{"compound": "PbYBi3Si3O13", "space_group": "P63", "system": "temperature: 300", "method": "r²SCAN", "lattice thermal conductivity in its best direction at 300 K by the Boltzmann equation in r2SCAN [W/(m K)]": 1.05, "mean lattice thermal conductivity with one isotope of each element at 300 K by the Boltzmann equation in r2SCAN [W/(m K)]": 1.04, "share of the heat-carrying phonons' scattering that is by four-phonon collisions at 300 K by the Boltzmann equation in r2SCAN [%]": 19.2, "free path beyond which half of the heat is carried at 300 K by the Boltzmann equation in r2SCAN [nm]": 13.4, "lattice thermal conductivity along a at 300 K by the Boltzmann equation in r2SCAN [W/(m K)]": 1.03, "lattice thermal conductivity along b at 300 K by the Boltzmann equation in r2SCAN [W/(m K)]": 1.03}
{"compound": "orthorhombic BaPbSi", "space_group": "Pmn2_1", "system": "temperature: 300", "method": "r²SCAN", "lattice thermal conductivity in its best direction at 300 K by the Boltzmann equation in r2SCAN [W/(m K)]": 0.57, "mean lattice thermal conductivity with one isotope of each element at 300 K by the Boltzmann equation in r2SCAN [W/(m K)]": 0.48, "share of the heat-carrying phonons' scattering that is by four-phonon collisions at 300 K by the Boltzmann equation in r2SCAN [%]": 7.5, "free path beyond which half of the heat is carried at 300 K by the Boltzmann equation in r2SCAN [nm]": 31.0, "lattice thermal conductivity along a at 300 K by the Boltzmann equation in r2SCAN [W/(m K)]": 0.57, "lattice thermal conductivity along b at 300 K by the Boltzmann equation in r2SCAN [W/(m K)]": 0.40}